First-principles data

| Formula | Case | Method | Remark | Result |
|---|---|---|---|---|
| amorphous phase of In-Ga-Zn-O with 1:1:2 cation stoichiometry | O atom (bonded to 1 In, 1 Ga and 2 Zn at 1.82 to 2.54 Å), defect-free, melt-quenched sample 6 | DFT (r2SCAN) | such values missed their lab check; a learned potential made the glass; the sign means little, as η is near 1 | ¹⁷O quadrupolar coupling constant C_Q -2.88 MHz; ηQ 0.93 |
| clean W(110) surface | reaction MoCp2H2 → C10H11Mo* + H* (by C-H scission; MoCp2H2 = bis(cyclopentadienyl)dihydridomolybdenum) at a full inhibitor layer of acetylacetone (enol) (bound by Hacac → C5H7O2* + ½ H2; 2.7 per nm²), A = 1.48 nm², P = 10 Pa | transition-state theory on optB88-vdW//r2SCAN+rVV10 | not checked against measurements; the inhibitors move aside, over an unknown barrier; with estimated vibrations | activation energy for reaction out of the adsorbed state from the Arrhenius equation at 250 °C 2.66 eV; decadic logarithm of the rate coefficient in s⁻¹ for reaction out of the adsorbed state at 250 °C -13.6; log10 of the back-reaction rate constant in s⁻¹ at 250 °C 6.5; log10 of the reactive sticking coefficient at 250 °C -25.2 |
| an isolated pair of neutral Na and Sr atoms | lowest electronic state found, relative to the separate atoms | scalar-relativistic Hartree-Fock | not checked against measurements | interaction energy at a separation of 0.2 Å 8008.5 eV; interaction energy at a separation of 0.25 Å 5023.6 eV; interaction energy at a separation of 0.3 Å 3287.6 eV; interaction energy at a separation of 0.35 Å 2242.2 eV; interaction energy at a separation of 0.4 Å 1593.0 eV; interaction energy at a separation of 0.45 Å 1173.8 eV |
| Ir(cyclo[CCHCHCHCH])(CO)2 adsorbed on Al/Ir-terminated IrAl(110) | - | rev-vdW-DF2 | - | longest carbon-oxygen bond length in the adsorbate 1.18 angstrom |
| AlN(10-10), with one NH2 on each top Al and one H on each top N | band of the rock of CH3 bonded to N (mixed with the Hf-N stretch of N bonded to two C and Hf; the 3rd highest in wavenumber of 3 such; one mode per cell) at the reacting site after the step N-H* + Hf(NMe2)4 → N-Hf(NMe2)3* + HNMe2, 0.9 nm² cell | rev-vdW-DF2 | the product may have lower forms | band position (harmonic approximation) 518 cm^-1 |
| amorphous HfO2 with 6.7 OH/nm² | bis(cyclopentadienyl)dimethylhafnium adsorbed on a full inhibitor layer of butanethiol (bound by BuSH + OH* → C4H9S* + H2O; 3.3 per nm²), surface cell area 1.19 nm² | r2SCAN+rVV10 | not checked against measurements; one patch of a glass that a learned potential made | molecular adsorption energy (negative if bound) -0.72 eV |
| amorphous phase of In-Ga-Zn-O with 1:3:2 cation stoichiometry | O atom (bonded to 1 In, 1 Ga and 2 Zn; 3.67 Å from the defect) at interstitial H (charge -1; as a hydroxyl; nearest metals Ga at 2.3 Å, Zn at 2.6 Å, Ga at 2.7 Å, Zn at 2.9 Å and Zn at 3.3 Å) | DFT (r2SCAN) | not checked against measurements; a learned potential made the glass; metals trap two of the electrons, and in HSE06 such forms are almost never as stable as charge +1; without the cell's charged background, about 0.2 eV higher per unit of positive charge; with the core hole its sign may differ | initial-state chemical shift of the O 1s binding energy from its mean in the defect-free film 0.66 eV; defect-induced initial-state shift in the O 1s binding energy of the same atom 0.20 eV |
| a free-standing (110) film of 8 cation layers cut from monoclinic (P21/c) ZrO2 | at +1.5% biaxial strain, bare | r2SCAN+rVV10 | not checked against measurements | average bond length d_avg in cation layer 1 from the surface (mean of both sides of the slab) 2.087 angstrom; average bond length d_avg in cation layer 2 from the surface (mean of both sides of the slab) 2.145 angstrom; average bond length d_avg in cation layer 3 from the surface (mean of both sides of the slab) 2.141 angstrom; average bond length d_avg in cation layer 4 from the surface (mean of both sides of the slab) 2.148 angstrom |